DFT results

Task: estimate the r²SCAN+rVV10 result for loellingite FeAs2(101) grown on tetragonal MnO2(110).
Answer: shortest interatomic distance across the interface 1.79 Å and interfacial dipole -2.26 eV

Task: estimate the r²SCAN+rVV10 result for Pm-3m LaPd3(100) on Pnma SrZrO3(010).
Answer: shortest interatomic distance across the interface 2.54 Å and interfacial dipole 0.71 eV

Q: What does r²SCAN+rVV10 give for WC-type ZrTe(10-10) grown on orthorhombic PbZrO3(001)?
A: The shortest interatomic distance across the interface is 3.13 Å and the interfacial dipole is -0.03 eV.

Q: What does r²SCAN+rVV10 give for bcc Nb(110) grown on monoclinic HfS3(001)?
A: The shortest interatomic distance across the interface is 2.35 Å and the interfacial dipole is -0.02 eV.